Computed values

Q: What does r²SCAN+rVV10 give for Sc4C3(100) with a rhombohedral LaAlO3(01-12) overlayer?
A: The d_min (film–substrate) is 1.92 Å.

Q: What does r²SCAN+rVV10 give for SnSe(111) [Cmcm] with a TaO2(100) overlayer?
A: The d_min (film–substrate) is 2.20 Å and the interfacial dipole energy is 0.609 eV.

Task: estimate the r²SCAN+rVV10 result for InBr(010) with a Rh(111) overlayer, fit 2.
Answer: d_min (film–substrate) 2.57 Å and interfacial dipole energy 1.52 eV

Q: What does r²SCAN+rVV10 give for MoO3(100) with a PtSe2(0001) overlayer?
A: The d_min (film–substrate) is 3.06 Å and the interfacial dipole energy is -1.73 eV.

Task: estimate the r²SCAN+rVV10 result for Cu3TaSe4(110) with a Rh2P(110) overlayer.
Answer: d_min (film–substrate) 2.26 Å and interfacial dipole energy 0.480 eV

Task: estimate the r²SCAN+rVV10 result for SiC(100) [F-43m] with a Ba2PdF6(100) overlayer.
Answer: d_min (film–substrate) 1.79 Å and interfacial dipole energy -1.94 eV

Task: estimate the r²SCAN+rVV10 result for Y2SiO5(11-1) with a Rh(111) overlayer.
Answer: d_min (film–substrate) 2.03 Å and interfacial dipole energy 1.94 eV

Q: What does r²SCAN+rVV10 give for SrTa2O6(100) with a ZrIr3(110) overlayer?
A: The d_min (film–substrate) is 2.09 Å and the interfacial dipole energy is 0.696 eV.

Task: estimate the r²SCAN+rVV10 result for ZnP2(001) with a MgAg(100) overlayer.
Answer: d_min (film–substrate) 2.48 Å and interfacial dipole energy -0.0303 eV

Task: estimate the r²SCAN+rVV10 result for Sc2O2S(0001) with a PdCoO2(01-12) overlayer.
Answer: d_min (film–substrate) 1.91 Å and interfacial dipole energy 0.784 eV

Q: What does r²SCAN+rVV10 give for SiC(100) [F-43m] with a Cu2CdSnTe4(001) overlayer?
A: The d_min (film–substrate) is 2.08 Å and the interfacial dipole energy is -1.29 eV.

Q: What does r²SCAN+rVV10 give for Fm-3m ErAs(100) on Cmc21 Cs2S3(110)?
A: The d_min (film–substrate) is 2.79 Å and the interfacial dipole energy is 1.37 eV.